An O atom (of a hydroxyl; neighbours Zn at 1.96 Å (which has 4 O), Zn at 2.01 Å (5 O); H at 0.968 Å; 0.97 Å from the defect) at an O vacancy holding two H (charge +2; as one H on metal and a hydroxyl; the missing O was bonded to 1 In, 1 Ga and 1 Zn; nearest metals In at 2.0 Å, Ga at 2.0 Å, Zn at 2.5 Å, Zn at 2.9 Å and Ga at 2.9 Å) in amorphous phase of InGaZnO$_{4}$ (3 K/ps quench) was studied in r²SCAN ΔSCF (remark: a learned potential made the glass; without the cell's charged background, about 0.2 eV higher per unit of positive charge), where its core-level O 1s binding-energy shift (relative to its element's mean in the defect-free film) equals 1.13 eV.

hexagonal ZnO (P63mc) with H substituting for 2.78% of the O atoms (1.2×10²¹ cm⁻³) (neutral dopant in a 3m configuration, repeated periodically, cell clamped at the dopant-free r2SCAN lattice) was studied in r²SCAN (remark: not checked against measurements; another form is close in energy, and other methods may prefer it), where its lattice strain along c if the cell were freed equals 0.147 %, its lattice strain perpendicular to c if the cell were freed equals 0.054 %, its linear lattice strain per dopant density equals 0.72 Å³ and its theoretical change in the band gap from the dopants' lattice strain alone equals -0.005 eV.

Within HSE, the point defect $\mathrm{Mg_{C}}$ in cubic diamond (C) (charge -1, spin 1/2, about C3v symmetry, nucleus: C with 3 C at 1.48 to 1.49 Å and 1 Mg at 1.88 Å, with the most spin) is found to have an isotropic ¹³C hyperfine coupling a of 79.6 MHz, an axial ¹³C hyperfine coupling b (A∥ = a + 2b) of 64.4 MHz, a net spin on the atom (in its Voronoi cell) of 0.520 electrons, a net s spin on the atom (in its PAW sphere) of 0.023 electrons and a net p spin on the atom (in its PAW sphere) of 0.348 electrons.

An ordered monolayer of the phosphonic acid C4H11O3P (R-PO(OH)2 → RPO3H* + ½ H2, R = butyl) on clean Cu(111) (molecular coverage 3.64 nm⁻², 1 per periodic cell) was studied in rev-vdW-DF2, where its number of gauche bonds in the tails equals 0 per cell, its mean number of bonds to the surface equals 3 per molecule and its mean bond length from the molecule's O to the surface's Cu equals 2.16 Å.